First-principles data

At the r²SCAN level, NiPt3(10-11) (No. 194) (NiPt-terminated, with 2 Pt beneath) shows a work function φ of 5.2 eV.
According to r²SCAN, Sc4Ir7Si6(100) (No. 229) (Sc4Ir2-terminated, with Si beneath) has a work function φ of 4.2 eV.
According to r²SCAN, NdRhSi2(010) (No. 63) (terminated by half a plane of Nd, with Si beneath) has a work function φ of 2.8 eV.
At the r²SCAN level, the (110) surface of MgMo2Si2 (P4/mbm) (ending in 2 Mg over Mo) shows a work function φ of 3.7 eV.
At the r2SCAN+rVV10 level, Sr2In3Bi3(001) (No. 47) (terminated by 2 Bi, with Sr beneath) shows a work function φ of 4.6 eV.
According to r²SCAN, CaCu5-type YCo5(10-11) (Co-terminated, with Co and Co beneath) has a work function φ of 4.2 eV.
At the r²SCAN level, the (10-11) surface of SrAg5 (P6/mmm) (ending in SrAg2 over Ag) shows a work function φ of 3.0 eV.
According to r²SCAN, Y3Mg2Ir2PtZn(001) (No. 38) (terminated by 2 Mg, with Ir2Pt beneath) has a work function φ of 3.6 eV.
According to r2SCAN+rVV10, YSc2Te4(001) (No. 12) (Te-terminated, with Y beneath) has a work function φ of 4.2 eV.
At the r²SCAN level, V7Sn(110) (No. 139) (terminated by 4 V, with V3Sn beneath) shows a work function φ of 3.8 eV.
At the r²SCAN level, the (110) surface of L12 FeNi3 (Pm-3m) (ending in 2 Ni over FeNi) shows a work function φ of 4.3 eV.
According to r²SCAN, Bi2Nb3S6(10-11) (No. 193) (terminated by S (out of BiS2), with Nb, half a plane of S, BiS (out of BiS2) and Nb beneath) has a work function φ of 4.5 eV.
According to r²SCAN, HfTi2Pt4Sb4(001) (No. 121) (terminated by half a plane of Pt, with HfSb2 beneath) has a work function φ of 4.6 eV.
At the r²SCAN level, GeMoO4(110) (No. 109) (terminated by half a plane of O, with half a plane of O and GeMo beneath) shows a work function φ of 5.4 eV.
At the r²SCAN level, CeErS3(10-1) (No. 11) (terminated by S (out of CeS), with S, Er, Ce (out of CeS) and ErS2 beneath) shows a work function φ of 4.5 eV.
According to r²SCAN, Hf4CuSi4(112) (No. 12) (Si-terminated, with HfSi beneath) has a work function φ of 4.2 eV.
At the r²SCAN level, the (101) surface of In (I4/mmm) (ending in In over In) shows a work function φ of 3.9 eV. Measurements on In (tetragonal, I4/mmm) find a work function of 4.12 eV.
According to r²SCAN, PtTi4S8(31-2) (No. 12) (terminated by half a plane of Pt, with 2 S beneath) has a work function φ of 5.2 eV.
At the r²SCAN level, Y3ZnN(110) (No. 221) (terminated by half a plane of Y, with YZnN beneath) shows a work function φ of 2.5 eV.
According to r²SCAN, ZrPtGa(0001) (No. 190) (Pt-terminated, with 3 Ga beneath) has a work function φ of 4.5 eV.
According to r²SCAN, Sc2ZrN3(001) (No. 71) (terminated by half a plane of ZrN, with ScN beneath) has a work function φ of 2.0 eV.
According to r²SCAN, La6Mg23C(111) (No. 225) (terminated by 3 Mg, with Mg beneath) has a work function φ of 3.7 eV.
According to r²SCAN, PdAuIn2(0001) (No. 164) (terminated by half a plane of Au, with In beneath) has a work function φ of 4.1 eV.
According to r²SCAN, the (001) surface of LaAgIn2 (Cmcm) (ending in In over In) has a work function φ of 4.0 eV.
According to r²SCAN, the (111) surface of Mn2VGe (Fm-3m) (ending in half a plane of Mn over V) has a work function φ of 4.0 eV.
At the r²SCAN level, the (100) surface of Mo3CoB3 (Cmcm) (ending in Mo3CoB3 over Mo3CoB3) shows a work function φ of 4.3 eV.
According to r²SCAN, U2PtC2(110) (No. 139) (U2PtC2-terminated, with U2PtC2 beneath) has a work function φ of 3.1 eV.
At the r²SCAN level, the (001) surface of Ba2TmCu3O7 (Pmmm) (ending in Cu over 2 O) shows a work function φ of 5.6 eV.
At the r²SCAN level, Zr3Ta3N(111) (No. 227) (terminated by 3 Zr, with TaN3 beneath) shows a work function φ of 3.5 eV.
According to r2SCAN+rVV10, Li(O2)4(21-31) (No. 166) (terminated by 2 O, with 2 O beneath) has a work function φ of 4.9 eV.
At the r²SCAN level, Cu2MnAlSe4(001) (No. 82) (terminated by half a plane of CuMn, with 2 Se beneath) shows a work function φ of 5.5 eV.
According to r2SCAN+rVV10, ThTe(111) (No. 221) (terminated by half a plane of Te, with Th beneath) has a work function φ of 3.3 eV.